Computed values

Ga migration by the vacancy mechanism in TiSi (space group Pnma) (on Si's site, paired with a vacancy of Si, axes b < c < a) was studied in r2SCAN, where its Bader atomic charge of gallium in the transition-state configuration equals -1.06 e, its transition-state gallium magnetic moment equals 0.01 μB, its relaxation volume ΔV_rel at the transition state equals 7.9 Å3, its shortest Ga-Si interatomic distance at the saddle point equals 2.42 Å and its shortest Ga-Ti interatomic distance at the saddle point equals 2.58 Å. The (V_O + F_O) complex in A-type La2O3 (most stable configuration of each charge state) was studied in DD-r2SCAN (remark: the spin is unsure; the supercell may bias an open shell's anisotropy; not checked against measurements), where its dΔE_f/dε for (001) in-plane biaxial strain (positive in tension), q = -2, εF = 0 at the VBM equals -192 meV/%, its rate of change of the formation energy with uniaxial-stress tensile strain along [100], q = -2, Fermi energy at the valence band edge, lowest value over orientations equals -44 meV/% and its upper limit over orientations of the formation energy vs. tensile strain slope, uniaxial stress along [100], charge -2, Fermi energy at the valence band edge equals -22 meV/%. A freestanding 0.62 nm (110) film of CoSi (space group #198) (12 atomic planes, Si termination top and bottom (cut 0.58 Å above the next Co/Si plane), top face with an ordered N layer of 3.7 nm⁻², 300 K, I ∥ [001], sphere-projected) was studied in r2SCAN (remark: magnetic here, unlike the bulk, perhaps spuriously; functionals differ widely on its moments; the adsorbed layer is unstable against desorbing as molecules), where its ballistic conductance projected onto layer 6 from the top (Si), normalised to the total equals 1.2 %, its ballistic conductance projected onto layer 7 from the top (Si), normalised to the total equals 1.0 %, its fraction of the ballistic conductance carried by layer 8 from the top (Co/Si) equals 10.1 %, its ballistic conductance projected onto layer 9 from the top (Co), normalised to the total equals 10.7 %, its ballistic conductance projected onto layer 10 from the top (Co), normalised to the total equals 6.4 % and its fraction of the ballistic conductance carried by layer 11 from the top (Co/Si) equals 19.5 %. Within r2SCAN, Pd on Al's site in CuAu-ordered GaAlAs2 (space group P-4m2) (an ordered alloy) (remark: this charge state isn't settled) is found to have a shortest Pd–As separation, defect charge +2 of 2.43 Å, an off-center displacement of Pd (charge state +2) of 0.01 Å, a shortest Pd–As separation, defect charge +1 of 2.41 Å, an off-center displacement of Pd (charge state +1) of 0.19 Å, a shortest Pd–As separation, defect charge 0 of 2.46 Å and an off-center displacement of Pd (charge state 0) of 0.03 Å. tetragonal (P42/nmc) Hf0.75Zr0.25O2 with Mg on 6.25% of the cation sites and compensating vacancies on 3.12% of the O sites (stress-free, one quasi-random Hf23Zr7Mg2O62 cell) was studied in r2SCAN+rVV10 (remark: the tetragonal cell is distorted, and is tetragonal only on average), where its CN_eff(O) equals 3.4 and its average first-shell bond length of O equals 2.132 Å. Within r2SCAN ΔSCF on r2SCAN+rVV10 geometries, a Cl atom (bonded to W, and to Si of the surface; one of 2 alike) of intact adsorbed WCl5 on pristine (010) facet of Pnma NiSi (smallest lattice constant b) (adsorption density 0.89 nm⁻²) (remark: its lab check passed, but had no case like this; the thin slab distorts; the surface is metastable, as it has a lower form; at best metastable, as a reacted form is lower) is found to have an EB(Cl 2p3/2) (EF = 0, calibrated to one experimental line) of 199.13 eV. gaseous InMe2(NMe2) (name: (dimethylamido)dimethylindium) was studied in binary-encounter-Bethe (BEB) theory on G0W0 levels//ωB97X-D3(BJ) (remark: not checked against measurements), where its total EI cross section (8 eV) equals 0.0469 Å², its total EI cross section (10 eV) equals 0.529 Å², its total EI cross section (12 eV) equals 1.43 Å², its total EI cross section (15 eV) equals 3.43 Å², its total EI cross section (20 eV) equals 7.89 Å² and its total EI cross section (30 eV) equals 14.2 Å². Within DD-PBE0 on HSE06 geometries, a Sr_Hf center in ferroelectric orthorhombic HfO2 (charge -1, spin 1/2, about C1 symmetry, nucleus: Hf with 7 O at 2.04 to 2.25 Å, 3.11 Å from the atom with the most spin) (remark: this charge is never the stable one; the electron may be partly the host's own; the isotropic part lacks core polarization) is found to have a ¹⁷⁷Hf isotropic hyperfine parameter a_iso of -5.96 MHz and an axial part (A∥ − A_iso)/2 of the ¹⁷⁷Hf hyperfine tensor of -0.26 MHz. A surface Co atom (bonded to 9 Co, and to Cl of the adsorbate; level with the adsorbate-free surface's top heavy atom; one of 8 alike) beside reacted WCl6 (split into Cl4W (on Co) and 2 × Cl (on Co)) on bare Co(0001) (coverage 1.19 per nm²) was studied in RPBE ΔSCF on r2SCAN+rVV10 geometries (remark: its lab check passed, but had no case like this; other products may be lower; about the mean of a spin-split line), where its XPS chemical shift of Co 2p3/2 from the substrate component equals -0.25 eV. Within PBEsol, zinc blende Al0.75Sc0.25N with Si on 4.17% of the cation sites and C on 4.17% of the anion sites (stress-free, one quasi-random Al34Sc12Si2C2N46 cell) (remark: not checked against measurements) is found to have an a lattice parameter of 4.494 Å. Within LAK on r2SCAN geometries, a Zn atom (bonded to 4 O; 3.38 Å from the defect) at an O vacancy (charge 0; the missing O was bonded to 2 In and 2 Zn; nearest metals Zn at 1.7 Å, In at 2.1 Å, In at 2.1 Å, Zn at 2.7 Å and Zn at 3.3 Å) in amorphous In-Zn oxide (In:Zn = 1:2) (remark: such values missed their lab check; a learned potential made the glass; it may ionize in a larger cell) is found to have a QCC C_Q for Zn-67 of 14.3 MHz. Within transition-state theory on rev-vdW-DF2//r2SCAN+rVV10, the etch step XeF2(g) → F (on 1 C) + XeF (on 1 C) (XeF2 breaking its Xe-F bond) on clean C(100)-(2×1) diamond with symmetric dimers (1.01 nm² surface cell) (remark: not checked against measurements; its electronic state is in doubt; r2SCAN+rVV10's magnetism here may be an artefact) is found to have a log10 of the reaction rate per free site in s⁻¹ from the gas phase at 1 Torr and 600 °C of 4.3. Within rev-vdW-DF2, CH3CH2I coadsorbed with acac on Ir(111) (acac preadsorbed at 3.1 nm⁻²) (1.61 nm² cell, acac: acetylacetonate) (remark: the layer has a lower arrangement that the search missed; the search may have missed a lower arrangement of the layer) is found to have a total net Bader charge summed over the adsorbate atoms of 0.01 e, an adsorption-induced work function change of 0.15 eV and a highest harmonic wavenumber of the adsorbate of 3075 cm^-1. The reaction Fe* + 3 F* + 3 Hacac(g) → Fe vacancy + Fe(acac)3(g) + 3 HF(g) at a top Fe atom (originally bonded to 5 F) on FeF3(01-12), fivefold site (1.33 nm² surface cell) was studied in r2SCAN+rVV10 (remark: this method missed its lab check on which materials etch; another spin state is close in energy), where its overall ΔE per removed atom equals 3.62 eV. An O atom (of a hydroxyl; neighbours In at 2.14 Å (which has 5 O), In at 2.19 Å (5 O), In at 2.34 Å (5 O); H at 1.020 Å; 1.02 Å from the defect) at interstitial H (charge -1; as a hydroxyl; nearest metals Ga at 2.5 Å, In at 2.5 Å, In at 2.7 Å, In at 2.7 Å and In at 2.8 Å) in amorphous In-Ga mixed oxide with a molar In-to-Ga ratio of 1:1 was studied in LAK ΔSCF on r2SCAN geometries (remark: a learned potential made the glass; it may ionize in a larger cell; metals trap two of the electrons, and in HSE06 such forms are almost never as stable as charge +1; includes a lasting rearrangement of the glass; without the cell's charged background, about 0.2 eV higher per unit of positive charge), where its core-electron binding energy shift ΔCEBE of O 1s from the O mean in the defect-free film equals 1.09 eV. An O atom (in HIOSb; bonded to H and Sb; accepting an H bond from O, donating an H bond to O) of the adsorbed product of the step O-SbI2* + H2O → O-SbI(OH)* + HI (earlier: SbI3 binds at O-H and loses I as HI) on SiO2(101) (α-cristobalite, single SiOH: 4.9 nm⁻²) (adsorption density 0.61 nm⁻²) was studied in r2SCAN ΔSCF on r2SCAN+rVV10 geometries (remark: its lab check passed, but had no case like this; the product may have lower forms), where its O 1s initial-state shift vs. the substrate line equals 0.22 eV. subsurface interstitial S under the Si-terminated ZrSi2(021) surface (axes c < a < b, 1.6 S atoms/nm², most stable site up to 2.58 Å deep) was studied in rev-vdW-DF2 (remark: metastable, as a structure with a displaced host atom lies over 1 eV lower), where its maximum relaxation distance of any host atom equals 0.90 Å and its elastic energy of the host crystal equals 2.67 eV. Within HSE06 on r2SCAN geometries, an O atom (bonded to 1 In and 3 Zn; 2.73 Å from the defect) at an O vacancy with one H 2.2 Å away (charge -1; as H on metal; the missing O was bonded to 1 In and 3 Zn; the metals nearest to the vacant site are Zn at 1.6 Å, In at 1.9 Å, Zn at 2.1 Å, Zn at 2.2 Å and Zn at 3.2 Å) in amorphous In-Zn oxide (In:Zn = 1:3) (remark: such values missed their lab check; a learned potential made the glass; the structure isn't a minimum in HSE06; it may ionize in a larger cell; metals trap two of the electrons, and in HSE06 such forms are almost never as stable as charge +1) is found to have a NQCC C_Q for ¹⁷O of 2.23 MHz. Within LAK on r2SCAN geometries, a Ga atom (bonded to 5 O; 3.18 Å from the defect) at an O vacancy holding one H (charge +1; as H on metal; the missing O was bonded to 3 In and 1 Zn; nearest metals In at 2.1 Å, In at 2.2 Å, Zn at 2.2 Å, In at 2.4 Å and Ga at 2.9 Å) in non-crystalline In–Ga–Zn oxide with [In]:[Ga]:[Zn] = 3:1:1 (remark: such values missed their lab check; a learned potential made the glass) is found to have a gallium-71 quadrupolar coupling C_Q of 10.6 MHz. Within r2SCAN molecular dynamics, the recoil ejection of SiH from the surface of initially bare Si(111), with adatoms and rest atoms (2×2), then modified (added H: 2.6 per nm²) (COM kick to SiH along the outward normal, E_recoil = 8.937 eV, 3 Si-Si bonds to slab, group's Si at depth 2.86 Å from topmost atom, A_cell = 1.54 nm², T = 0 K, one run) is found to have a pull-back force on SiH at 107.41 fs of 0.12 eV/Å. Sn on Cd's site in zinc-blende CdTe (space group F-43m) (in its lowest form at each charge) was studied in HSE06 (remark: not checked against measurements), where its change in defect formation energy at -1.5% volumetric strain under hydrostatic deformation, charge state +2, Fermi level at the VBM equals 66 meV, its change in defect formation energy at +1.5% volumetric strain under hydrostatic deformation, charge state +2, Fermi level at the VBM equals -65 meV, its formation energy at -2% (001) biaxial strain relative to the unstrained crystal, charge state +2, Fermi level at the valence band maximum equals 170 meV, its formation energy at +2% (001) biaxial strain relative to the unstrained crystal, charge state +2, Fermi level at the valence band maximum equals 119 meV, its strain-induced shift in formation energy for charge state q = +2 with EF at the valence band maximum, uniaxial stress along [110], ε = -1% equals 94 meV and its strain-induced shift in formation energy for charge state q = +2 with EF at the valence band maximum, uniaxial stress along [110], ε = +1% equals 32 meV. O_i in amorphous In2O3 (site where it relaxes to a peroxide ion at charge 0, O bonded to In (2.17, 2.46, 2.46 Å) and its partner O to In (2.12, 2.22 Å), EF at the conduction band bottom, against ½O2) was studied in r2SCAN (remark: a learned potential made the glass; not checked against measurements, and a related check on crystals missed; one site in one model; may include the glass's own relaxation), where its formation energy at charge -2 equals -0.48 eV. water-induced Si-O bond cleavage of the Si(C6H5)(OH)2-OSiH3 cluster (low-k film or silane monolayer model) in aqueous solution (3 additional explicit water molecules, pure water, associative mechanism) was studied in ωB97M-V/C-PCM//B3LYP-D4 (remark: this method missed its lab check), where its reactant-complex free energy at 25 °C, referenced to the free reactants equals 9.1 kJ/mol, its first transition-state free energy referenced to the reactants at infinite separation (silicon–oxygen bond formation, 25 °C) equals 53.4 kJ/mol, its Gibbs free energy of the first intermediate (adduct) relative to the separated reactants at 25 °C equals 52.5 kJ/mol, its G_rel of the 2nd TS (H transfer, 25 °C, reference: reactants at infinite separation) equals 94.6 kJ/mol, its ΔG of the second intermediate vs. separated reactants (adduct, 25 °C) equals 96.4 kJ/mol and its G(product complex) − G(separated reactants) at 25 °C equals 27.1 kJ/mol. Within ωB97M-V//PBE0-D3(BJ), the gas-phase reaction [ZnMeF]2 → 2 ZnMeF (remark: not checked against measurements) is found to have a ΔGr at 500 K and 1 bar of 44 kJ/mol and a ΔGr at 700 K and 1 bar of 14 kJ/mol. Within ωB97M-V//r2SCAN+rVV10, the reaction Sn* + 4 F* + 2 H2(g) → Sn vacancy + SnH2F2(g) + 2 HF(g) at a top Sn atom (originally bonded to 6 F) on (001) surface of SnF4 (1.65 nm² surface cell) (remark: r2SCAN+rVV10 missed its lab check on which materials etch) is found to have an overall ΔE per removed atom of 4.60 eV. Within r2SCAN+rVV10, a surface Ga atom (bonded to 3 N, and to Cl of the adsorbate; level with the adsorbate-free surface's top heavy atom) beside reacted HCl (split into Cl (on Ga) and H (on N)) on bare GaN(10-10) (coverage 1.01 per nm²) (remark: other products may be lower) is found to have a length of the shortest gallium–nitrogen bond of 1.94 Å, a largest bonded Ga–N distance of 1.95 Å and a r(Ga_surf–Cl_ads) of 2.17 Å. Within rev-vdW-DF2, a single H adatom on bare InP(110) (remark: the same calculation in r2SCAN+rVV10 missed its lab check on barriers) is found to have an activation energy for adatom hopping along the easiest direction of 1.285 eV and a second-lowest directional hopping barrier for surface diffusion of 1.315 eV. A Ga atom (bonded to 4 O at 1.83 to 1.86 Å) in non-crystalline In–Ga–Zn oxide with [In]:[Ga]:[Zn] = 4:1:1 (quenched structure 7, no defects) was studied in r2SCAN (remark: such values missed their lab check; a learned potential made the glass), where its gallium-71 quadrupolar coupling C_Q equals 6.8 MHz and its asymmetry parameter of the nuclear quadrupole interaction equals 0.80. a bilayer of GaSe-type GaInS2 (S-In-Ga-S from the bottom) on PtSe2 in AbC BccB stacking (stacking notation starts at the bottom, capitals mark anions, common in-plane lattice imposed on the layers) was studied in rev-vdW-DF2 with spin-orbit coupling (remark: not checked against measurements), where its valence band maximum at the Γ point with respect to the top-surface vacuum level equals -5.366 eV, its wavefunction weight on layer 1 from the bottom at the valence band edge Ev equals 100 %, its wavefunction weight on layer 2 from the bottom at the valence band edge Ev equals 0.00 %, its EC(Γ) − E_vac,top equals -4.400 eV, its layer 1 contribution to the CBM (layers counted from the bottom) equals 6 % and its layer 2 contribution to the CBM (layers counted from the bottom) equals 94 %. Within HSE06 on r2SCAN geometries, an O atom (bonded to 1 In and 3 Zn; 3.72 Å from the defect) at interstitial H (charge +1; as a hydroxyl; nearest metals Zn at 2.4 Å, Ga at 2.7 Å, Zn at 2.8 Å, Ga at 2.8 Å and Zn at 2.9 Å) in amorphous InGaZnO4 of low density (5.53 g/cm³) (remark: such values missed their lab check; a learned potential made the glass; the sign means little, as η is near 1) is found to have a NQCC C_Q for ¹⁷O of 3.18 MHz. The (S_O + Na_Zn) complex in zincite (ZnO) (most stable configuration of each charge state) was studied in HSE06 (remark: not checked against measurements), where its lowest principal elastic dipole moment at charge +3 and EF = Ev (positive sign: defect expands the lattice) equals 22.8 eV, its second-largest principal value of the elastic dipole tensor Pij at q = +3 with the Fermi level at the valence band edge (positive sign for expansion) equals 26.0 eV and its largest principal elastic dipole component, q = +3, Fermi level referenced to and set at the VBM (positive sign for lattice dilation) equals 27.9 eV. An In atom (bonded to 6 O; 2.68 Å from the defect) at interstitial H (charge +1; as a hydroxyl; nearest metals Ga at 2.3 Å, In at 2.7 Å, In at 2.7 Å, In at 2.9 Å and In at 2.9 Å) in amorphous In-Ga-Zn oxide (In:Ga:Zn = 3:1:2) was studied in HSE06 on r2SCAN geometries (remark: such values missed their lab check, which had only other elements; a learned potential made the glass; includes a lasting rearrangement of the glass), where its ¹¹⁵In nuclear quadrupole coupling constant (C_Q) equals 215 MHz.